Al1 Ga2 Zr1 (No. 119) / GGA-PBEsol (remark: without LO-TO splitting) / highest-frequency Γ mode without LO–TO splitting 277 1/cm
As2 O8 Sr1 Zr1 (No. 12) / HSE06+BSE / lowest direct exciton binding energy 0.882 eV / excitation energy of the lowest-lying bright excitonic state 4.606 eV / RI at 589 nm (incl. excitons) 1.875